orthorhombic Ge2Pt (Pnnm, #58), +3.6% uniaxial strain along [001], other dimensions held | r2SCAN | frequency of the lowest Γ-point optical mode (negative values denote imaginary frequencies) 80.78 cm^-1
cubic GaPd7 (Fm-3m, #225), on the lattice of Pd7Sn | HSE06 | frequency of the lowest Γ-point optical mode (negative values denote imaginary frequencies) 40.54 cm^-1
trigonal Pt2SrYZn2 (P-3m1, #164) | HSE06 | frequency of the lowest Γ-point optical mode (negative values denote imaginary frequencies) 61.60 cm^-1
ZnGa2ZrN4 (I-4) | PBEsol0 | frequency of the lowest Γ-point optical mode (negative values denote imaginary frequencies) 176.2 cm^-1
triclinic Br2NbS2 (P-1, #2) | rVV10 | frequency of the lowest Γ-point optical mode (negative values denote imaginary frequencies) 67.93 cm^-1
Sr2BeN2 (I4/mmm) | r2SCAN | frequency of the lowest Γ-point optical mode (negative values denote imaginary frequencies) 109.9 cm^-1 | direction-averaged optical dielectric constant 5.028 | polarization-averaged long-wavelength refractive index 2.242
tetragonal CaGeSe4Zn (I-4, #82) | PET-MAD-S 1.6 (machine-learned potential) | frequency of the lowest Γ-point optical mode (negative values denote imaginary frequencies) 58.33 cm^-1
GaAl3P3N (Amm2) | MACE-MPA-0 (machine-learned potential) | frequency of the lowest Γ-point optical mode (negative values denote imaginary frequencies) 80.84 cm^-1
tetragonal ordered K2Te0.5Se0.5 (P4/mmm, #123), on the lattice of Rb4TeSe | PET-OMAD-S (machine-learned potential) | frequency of the lowest Γ-point optical mode (negative values denote imaginary frequencies) 55.42 cm^-1
rutile O2V (P42/mnm, #136) | r2SCAN (remark: doubtful) | frequency of the lowest Γ-point optical mode (negative values denote imaginary frequencies) -292.5 cm^-1
trigonal Ga2Si2Sr (P-3m1, #164) | PBEsol | frequency of the lowest Γ-point optical mode (negative values denote imaginary frequencies) 27.42 cm^-1
trigonal ordered TiS0.5Se1.25Te0.25 (P3m1, #156) | rVV10 | frequency of the lowest Γ-point optical mode (negative values denote imaginary frequencies) 19.33 cm^-1
BaLaZn2Sb2 (P-3m1) | PBEsol | frequency of the lowest Γ-point optical mode (negative values denote imaginary frequencies) 75.15 cm^-1 | phonon-induced electrical resistivity parallel to the basal plane at 300 K 81.18 μΩ·cm | ρ_c (phonon-limited, 300 K) 102.2 μΩ·cm | electron-phonon interaction constant lambda 0.613 | electronic MFP λ_e (T = 300 K) 2.851 nm
rhombohedral Ba2CdO6Te (R-3, #148), +3.6% biaxial strain in the (0001) plane | r2SCAN+D3(BJ)-ATM | frequency of the lowest Γ-point optical mode (negative values denote imaginary frequencies) 92.73 cm^-1 | direction-averaged optical dielectric constant 4.202 | polarization-averaged long-wavelength refractive index 2.050
hexagonal GeSc2Te (P63/mmc, #194) | PBEsol | frequency of the lowest Γ-point optical mode (negative values denote imaginary frequencies) 79.17 cm^-1
cassiterite (O2Sn), -4.5% uniaxial strain along [110] | PBEsol | frequency of the lowest Γ-point optical mode (negative values denote imaginary frequencies) 60.87 cm^-1 | directionally averaged lattice thermal conductivity κ_L at 300 K 29.39 W m-1 K-1 | κ_L perpendicular to c at 300 K 26.21 W m-1 K-1 | κ_L along the c axis at 300 K 35.75 W m-1 K-1 | isotropic average of the lattice thermal conductivity tensor at 300 K in the absence of isotopic disorder 30.52 W m-1 K-1 [experiment: unstrained O2Sn (P42/mnm): thermal conductivity 0.311 W/(cm K) (ceramic, 315 K, 98 wt% O2Sn, bulk density 6.5 g/cm3); unstrained O2Sn (rutile, P42/mnm): thermal conductivity 55 W/(m K) (in the basal plane); unstrained O2Sn (tetragonal, P42/mnm): thermal conductivity 51.4 W/(m K) (single crystal, along c, 298 K, laser flash)]